Within r2SCAN, the vacancy-aluminum pair (V_C–Al_Si) in 4H-carborundum (most favourable atomic arrangement for each defect charge) (remark: the spin is unsure; not checked against measurements) is found to have a minimum eigenvalue of the elastic dipole tensor P(q = -1), electron chemical potential at the VBM (positive for a defect that expands the host) of -10.6 eV, an intermediate principal value of the force dipole tensor (elastic dipole, positive for dilation of the crystal) in the -1 charge state, EF at the valence band top of -4.1 eV and an elastic dipole tensor, max. principal value (q = -1, EF at VBM, > 0 for expansion) of 18.8 eV.
Within HSE06, the vacancy-gallium pair (V_Zn–Ga_Zn) in wurtzite zinc monoxide (most favourable atomic arrangement for each defect charge) (remark: not checked against measurements) is found to have a minimum eigenvalue of the elastic dipole tensor P(q = +1), electron chemical potential at the VBM (positive for a defect that expands the host) of 3.8 eV, an intermediate principal value of the force dipole tensor (elastic dipole, positive for dilation of the crystal) in the +1 charge state, EF at the valence band top of 4.9 eV and an elastic dipole tensor, max. principal value (q = +1, EF at VBM, > 0 for expansion) of 4.9 eV.
Within HSEsol, the lithium-lithium pair (Li_Mg–Li_Mg) in periclase (magnesium monoxide) (most favourable atomic arrangement for each defect charge) (remark: the supercell may bias an open shell's anisotropy; not checked against measurements) is found to have a lowest eigenvalue of the elastic dipole tensor in charge state 0 (positive for lattice expansion) of -3.6 eV, a middle principal value of the elastic dipole tensor Pij at q = 0 (positive = expands the crystal) of -0.9 eV and a highest principal component of the elastic dipole tensor, P_max (charge state 0, positive for expansion of the host) of 6.8 eV.
The zinc-arsenic pair (Zn_Ga–As_Ga) in zinc-blende gallium monoarsenide (most favourable atomic arrangement for each defect charge) was studied in r2SCAN, where its minimum eigenvalue of the elastic dipole tensor P(q = -1), electron chemical potential at the VBM (positive for a defect that expands the host) equals 2.0 eV, its intermediate principal value of the force dipole tensor (elastic dipole, positive for dilation of the crystal) in the -1 charge state, EF at the valence band top equals 5.5 eV and its elastic dipole tensor, max. principal value (q = -1, EF at VBM, > 0 for expansion) equals 5.9 eV.
Within PBEsol, Ni on Be's site next to a vacancy of Be in wurtzite BeO [P63mc] (in the lowest form on its migration path) (remark: a rival form or path lies close; the supercell may bias an open shell's anisotropy; not checked against measurements) is found to have a minimum eigenvalue of the elastic dipole tensor P(q = -2), electron chemical potential at the VBM (positive for a defect that expands the host) of 7.3 eV, an intermediate principal value of the force dipole tensor (elastic dipole, positive for dilation of the crystal) in the -2 charge state, EF at the valence band top of 13.8 eV and an elastic dipole tensor, max. principal value (q = -2, EF at VBM, > 0 for expansion) of 24.3 eV.
Within DD-r²SCAN, a substitutional scandium impurity at the silicon site in sinoite (disilicon dinitride oxide) (most favourable atomic arrangement for each defect charge) (remark: the supercell may bias an open shell's anisotropy; not checked against measurements) is found to have a lowest eigenvalue of the elastic dipole tensor in charge state 0 (positive for lattice expansion) of 2.5 eV, a middle principal value of the elastic dipole tensor Pij at q = 0 (positive = expands the crystal) of 15.4 eV and a highest principal component of the elastic dipole tensor, P_max (charge state 0, positive for expansion of the host) of 17.8 eV.
The zinc-chlorine pair (Zn_Cu–Cl_O) in cuprite red copper oxide (most favourable atomic arrangement for each defect charge) was studied in HSE06 (remark: the supercell may bias an open shell's anisotropy; not checked against measurements), where its minimum eigenvalue of the elastic dipole tensor P(q = +1), electron chemical potential at the VBM (positive for a defect that expands the host) equals 13.7 eV, its intermediate principal value of the force dipole tensor (elastic dipole, positive for dilation of the crystal) in the +1 charge state, EF at the valence band top equals 15.0 eV and its elastic dipole tensor, max. principal value (q = +1, EF at VBM, > 0 for expansion) equals 17.1 eV.
Within r2SCAN, the yttrium-lanthanum pair (Y_Zr–La_Zr) in baddeleyite (zirconium(IV) oxide) (most favourable atomic arrangement for each defect charge) (remark: not checked against measurements) is found to have a lowest eigenvalue of the elastic dipole tensor in charge state 0 (positive for lattice expansion) of 17.2 eV, a middle principal value of the elastic dipole tensor Pij at q = 0 (positive = expands the crystal) of 24.2 eV and a highest principal component of the elastic dipole tensor, P_max (charge state 0, positive for expansion of the host) of 31.7 eV.
Within HSE06, a substitutional chromium impurity at the gallium site in zinc-blende gallium(III) antimonide (most favourable atomic arrangement for each defect charge) (remark: not checked against measurements) is found to have a lowest eigenvalue of the elastic dipole tensor in charge state 0 (positive for lattice expansion) of -1.8 eV, a middle principal value of the elastic dipole tensor Pij at q = 0 (positive = expands the crystal) of -0.9 eV and a highest principal component of the elastic dipole tensor, P_max (charge state 0, positive for expansion of the host) of 5.2 eV.
Zinc in an interstitial position in θ-aluminum(III) oxide (in the most stable geometry along its diffusion pathway) was studied in HSE06 (remark: not checked against measurements), where its minimum eigenvalue of the elastic dipole tensor P(q = +2), electron chemical potential at the VBM (positive for a defect that expands the host) equals 5.5 eV, its intermediate principal value of the force dipole tensor (elastic dipole, positive for dilation of the crystal) in the +2 charge state, EF at the valence band top equals 18.9 eV and its elastic dipole tensor, max. principal value (q = +2, EF at VBM, > 0 for expansion) equals 28.1 eV.
Within HSE06, the copper-tin pair (Cu_i–Sn_Hf) in baddeleyite-type hafnium(IV) oxide (most favourable atomic arrangement for each defect charge) (remark: the supercell may bias an open shell's anisotropy; not checked against measurements) is found to have a minimum eigenvalue of the elastic dipole tensor P(q = +2), electron chemical potential at the VBM (positive for a defect that expands the host) of 2.7 eV, an intermediate principal value of the force dipole tensor (elastic dipole, positive for dilation of the crystal) in the +2 charge state, EF at the valence band top of 10.5 eV and an elastic dipole tensor, max. principal value (q = +2, EF at VBM, > 0 for expansion) of 14.1 eV.
The lithium-lithium pair (Li_Al–Li_Al) in 2H-aluminium nitride (most favourable atomic arrangement for each defect charge) was studied in DD-r²SCAN (remark: the spin is unsure; not checked against measurements), where its minimum eigenvalue of the elastic dipole tensor P(q = -1), electron chemical potential at the VBM (positive for a defect that expands the host) equals 5.4 eV, its intermediate principal value of the force dipole tensor (elastic dipole, positive for dilation of the crystal) in the -1 charge state, EF at the valence band top equals 7.8 eV and its elastic dipole tensor, max. principal value (q = -1, EF at VBM, > 0 for expansion) equals 24.0 eV.
Within r2SCAN, the nitrogen-bismuth pair (N_i–Bi_Si) in diamond cubic elemental silicon [Fd-3m] (most favourable atomic arrangement for each defect charge) is found to have a minimum eigenvalue of the elastic dipole tensor P(q = +1), electron chemical potential at the VBM (positive for a defect that expands the host) of 6.3 eV, an intermediate principal value of the force dipole tensor (elastic dipole, positive for dilation of the crystal) in the +1 charge state, EF at the valence band top of 13.0 eV and an elastic dipole tensor, max. principal value (q = +1, EF at VBM, > 0 for expansion) of 21.9 eV.
A substitutional beryllium impurity at the titanium site in rock-salt titanium(III) nitride was studied in PBEsol (remark: not checked against measurements), where its lowest principal elastic dipole moment (positive sign: defect expands the lattice) equals -6.6 eV, its middle principal value of the elastic dipole tensor Pij (positive = expands the crystal) equals -6.6 eV and its highest principal component of the elastic dipole tensor, P_max (positive for expansion of the host) equals -4.2 eV.
Interstitial He in rutile GeO2 [P42/mnm] (in the lowest form on its migration path) was studied in PBEsol (remark: not checked against measurements), where its lowest eigenvalue of the elastic dipole tensor in charge state 0 (positive for lattice expansion) equals 2.0 eV, its middle principal value of the elastic dipole tensor Pij at q = 0 (positive = expands the crystal) equals 2.0 eV and its highest principal component of the elastic dipole tensor, P_max (charge state 0, positive for expansion of the host) equals 10.0 eV.
The yttrium-lanthanum pair (Y_Hf–La_Hf) in zircon-type hafnium(IV) silicate (most favourable atomic arrangement for each defect charge) was studied in DD-r²SCAN (remark: the supercell may bias an open shell's anisotropy; not checked against measurements), where its minimum eigenvalue of the elastic dipole tensor P(q = -1), electron chemical potential at the VBM (positive for a defect that expands the host) equals 37.8 eV, its intermediate principal value of the force dipole tensor (elastic dipole, positive for dilation of the crystal) in the -1 charge state, EF at the valence band top equals 40.9 eV and its elastic dipole tensor, max. principal value (q = -1, EF at VBM, > 0 for expansion) equals 46.8 eV.
The sodium-sodium pair (Na_Zn–Na_Zn) in zinc-blende ZnS (most favourable atomic arrangement for each defect charge) was studied in DD-r²SCAN (remark: the pair may not be bound; not checked against measurements), where its minimum eigenvalue of the elastic dipole tensor P(q = -2), electron chemical potential at the VBM (positive for a defect that expands the host) equals 10.3 eV, its intermediate principal value of the force dipole tensor (elastic dipole, positive for dilation of the crystal) in the -2 charge state, EF at the valence band top equals 12.7 eV and its elastic dipole tensor, max. principal value (q = -2, EF at VBM, > 0 for expansion) equals 12.8 eV.
The aluminum-aluminum pair (Al_Si–Al_Si) in alpha-quartz silicon(IV) oxide (most favourable atomic arrangement for each defect charge) was studied in HSE06 (remark: not checked against measurements), where its lowest eigenvalue of the elastic dipole tensor in charge state 0 (positive for lattice expansion) equals -6.2 eV, its middle principal value of the elastic dipole tensor Pij at q = 0 (positive = expands the crystal) equals 8.9 eV and its highest principal component of the elastic dipole tensor, P_max (charge state 0, positive for expansion of the host) equals 12.4 eV.
Within DD-r²SCAN, the zinc-oxygen pair (Zn_Ga–O_P) in cubic gallium monophosphide (most favourable atomic arrangement for each defect charge) (remark: not checked against measurements) is found to have a lowest eigenvalue of the elastic dipole tensor in charge state 0 (positive for lattice expansion) of -9.7 eV, a middle principal value of the elastic dipole tensor Pij at q = 0 (positive = expands the crystal) of -9.7 eV and a highest principal component of the elastic dipole tensor, P_max (charge state 0, positive for expansion of the host) of -1.9 eV.
Within r2SCAN, the magnesium-carbon pair (Mg_B–C_N) in c-boron nitride (most favourable atomic arrangement for each defect charge) (remark: not checked against measurements) is found to have a minimum eigenvalue of the elastic dipole tensor P(q = +1), electron chemical potential at the VBM (positive for a defect that expands the host) of 16.7 eV, an intermediate principal value of the force dipole tensor (elastic dipole, positive for dilation of the crystal) in the +1 charge state, EF at the valence band top of 27.7 eV and an elastic dipole tensor, max. principal value (q = +1, EF at VBM, > 0 for expansion) of 42.0 eV.
The fluorine-beryllium pair (F_i–Be_Ga) in hexagonal gallium mononitride (most favourable atomic arrangement for each defect charge) was studied in r2SCAN (remark: the pair may not be bound; not checked against measurements), where its minimum eigenvalue of the elastic dipole tensor P(q = -2), electron chemical potential at the VBM (positive for a defect that expands the host) equals -0.7 eV, its intermediate principal value of the force dipole tensor (elastic dipole, positive for dilation of the crystal) in the -2 charge state, EF at the valence band top equals 1.4 eV and its elastic dipole tensor, max. principal value (q = -2, EF at VBM, > 0 for expansion) equals 19.6 eV.
Within r2SCAN, the vacancy-carbon pair (V_N–C_N) in theta-tantalum(III) nitride [P-6m2] (in the most stable geometry along its diffusion pathway) (remark: a rival form or path lies close; not checked against measurements) is found to have a lowest principal elastic dipole moment (positive sign: defect expands the lattice) of 0.2 eV, a middle principal value of the elastic dipole tensor Pij (positive = expands the crystal) of 1.8 eV and a highest principal component of the elastic dipole tensor, P_max (positive for expansion of the host) of 5.9 eV.
Within DD-r²SCAN, the strontium-nitrogen pair (Sr_Hf–N_O) in HfZrO4 (hafnium zirconate) [Pc] (ordered alloy, lowest-energy configuration for each charge state) (remark: the supercell may bias an open shell's anisotropy; not checked against measurements) is found to have a lowest eigenvalue of the elastic dipole tensor in charge state 0 (positive for lattice expansion) of 18.3 eV, a middle principal value of the elastic dipole tensor Pij at q = 0 (positive = expands the crystal) of 22.0 eV and a highest principal component of the elastic dipole tensor, P_max (charge state 0, positive for expansion of the host) of 28.5 eV.
Within DD-r²SCAN, the vacancy-yttrium pair (V_O–Y_Zr) in ZrSiO4 (zirconium(IV) silicate) [I4_1/amd] (most favourable atomic arrangement for each defect charge) (remark: not checked against measurements) is found to have a minimum eigenvalue of the elastic dipole tensor P(q = +1), electron chemical potential at the VBM (positive for a defect that expands the host) of 5.4 eV, an intermediate principal value of the force dipole tensor (elastic dipole, positive for dilation of the crystal) in the +1 charge state, EF at the valence band top of 10.3 eV and an elastic dipole tensor, max. principal value (q = +1, EF at VBM, > 0 for expansion) of 19.8 eV.
A substitutional silver impurity at the gallium site in CuAu-I ordered InGaAs2 (ordered alloy, lowest-energy configuration for each charge state) was studied in r2SCAN (remark: not checked against measurements), where its minimum eigenvalue of the elastic dipole tensor P(q = -2), electron chemical potential at the VBM (positive for a defect that expands the host) equals 1.7 eV, its intermediate principal value of the force dipole tensor (elastic dipole, positive for dilation of the crystal) in the -2 charge state, EF at the valence band top equals 1.7 eV and its elastic dipole tensor, max. principal value (q = -2, EF at VBM, > 0 for expansion) equals 5.4 eV.
Within r2SCAN, the nitrogen-nitrogen pair (N_O–N_O) in cubic scandium sesquioxide [Ia-3] (most favourable atomic arrangement for each defect charge) (remark: the supercell may bias an open shell's anisotropy; not checked against measurements) is found to have a minimum eigenvalue of the elastic dipole tensor P(q = +1), electron chemical potential at the VBM (positive for a defect that expands the host) of -3.7 eV, an intermediate principal value of the force dipole tensor (elastic dipole, positive for dilation of the crystal) in the +1 charge state, EF at the valence band top of 3.0 eV and an elastic dipole tensor, max. principal value (q = +1, EF at VBM, > 0 for expansion) of 11.3 eV.
Within DD-r²SCAN, Sb on Sn's site next to Zn on Sn's site in rutile SnO2 [P42/mnm] (in its lowest form at each charge) (remark: the supercell may bias an open shell's anisotropy; not checked against measurements) is found to have a minimum eigenvalue of the elastic dipole tensor P(q = +1), electron chemical potential at the VBM (positive for a defect that expands the host) of -1.3 eV, an intermediate principal value of the force dipole tensor (elastic dipole, positive for dilation of the crystal) in the +1 charge state, EF at the valence band top of -0.7 eV and an elastic dipole tensor, max. principal value (q = +1, EF at VBM, > 0 for expansion) of -0.1 eV.
Within DD-r²SCAN, the sulfur-sulfur pair (S_C–S_C) in diamond (carbon) (most favourable atomic arrangement for each defect charge) is found to have a minimum eigenvalue of the elastic dipole tensor P(q = +1), electron chemical potential at the VBM (positive for a defect that expands the host) of 29.3 eV, an intermediate principal value of the force dipole tensor (elastic dipole, positive for dilation of the crystal) in the +1 charge state, EF at the valence band top of 32.8 eV and an elastic dipole tensor, max. principal value (q = +1, EF at VBM, > 0 for expansion) of 73.0 eV.
Within HSE06, a substitutional copper impurity at the cadmium site in cubic cadmium(II) telluride (most favourable atomic arrangement for each defect charge) (remark: not checked against measurements) is found to have a lowest eigenvalue of the elastic dipole tensor in charge state 0 (positive for lattice expansion) of -7.0 eV, a middle principal value of the elastic dipole tensor Pij at q = 0 (positive = expands the crystal) of -4.4 eV and a highest principal component of the elastic dipole tensor, P_max (charge state 0, positive for expansion of the host) of -4.4 eV.
Within r2SCAN, the vacancy-zirconium pair (V_O–Zr_La) in hexagonal lanthanum sesquioxide [P-3m1] (most favourable atomic arrangement for each defect charge) (remark: the supercell may bias an open shell's anisotropy; not checked against measurements) is found to have a minimum eigenvalue of the elastic dipole tensor P(q = +2), electron chemical potential at the VBM (positive for a defect that expands the host) of -13.4 eV, an intermediate principal value of the force dipole tensor (elastic dipole, positive for dilation of the crystal) in the +2 charge state, EF at the valence band top of -13.3 eV and an elastic dipole tensor, max. principal value (q = +2, EF at VBM, > 0 for expansion) of -0.9 eV.
Gold in an interstitial position in cubic indium monophosphide [F-43m] (in the most stable geometry along its diffusion pathway) was studied in r2SCAN (remark: a rival form or path lies close; this method missed its lab check), where its minimum eigenvalue of the elastic dipole tensor P(q = +1), electron chemical potential at the VBM (positive for a defect that expands the host) equals 8.1 eV, its intermediate principal value of the force dipole tensor (elastic dipole, positive for dilation of the crystal) in the +1 charge state, EF at the valence band top equals 8.4 eV and its elastic dipole tensor, max. principal value (q = +1, EF at VBM, > 0 for expansion) equals 8.4 eV.
Within DD-r²SCAN, the vacancy-silicon pair (V_B–Si_B) in cubic boron monoarsenide (most favourable atomic arrangement for each defect charge) (remark: not checked against measurements) is found to have a minimum eigenvalue of the elastic dipole tensor P(q = -2), electron chemical potential at the VBM (positive for a defect that expands the host) of 8.5 eV, an intermediate principal value of the force dipole tensor (elastic dipole, positive for dilation of the crystal) in the -2 charge state, EF at the valence band top of 11.1 eV and an elastic dipole tensor, max. principal value (q = -2, EF at VBM, > 0 for expansion) of 11.4 eV.